Calculated properties

According to PBEsol+DMFT, a cadmium-for-vanadium substitution in 1T-vanadium(IV) sulfide (1 in 9) has a largest lasting moment of a d shell in the paramagnet of 0.539 μB and a largest instantaneous moment of a d shell of 1.864 μB. At the PBEsol+DMFT level, a lead-for-yttrium substitution in perovskite YVO<sub>3</sub> in Pnma (1 in 8) shows a largest lasting moment of a d shell in the paramagnet of 1.828 μB and a largest instantaneous moment of a d shell of 2.099 μB.